We ran r²SCAN on the Σ13(510) boundary of Mo with O segregated to both interstitial position 1 and the spacious substitutional site and found that its per-defect segregation energy is -2.09 eV, its GB energy is -0.69 J/m^2 and its excess volume per unit grain boundary area is 1.34 Å.
We ran HSE06 (our DFT code, on a learned potential's structure, mesh ang: 24) on a Σ27(115) CSL boundary in copper with S substituted for the loosely packed Cu atom in the 2-fold cell and found that its per-defect segregation energy is -0.39 eV and its GB energy is 0.48 J/m^2.
We ran r²SCAN (VASP, on a learned potential's structure, coarse mesh) on Σ9(114) Mo GB + S_Mo (loose site) and found that its per-defect segregation energy is -1.58 eV and its GB energy is 0.92 J/m^2.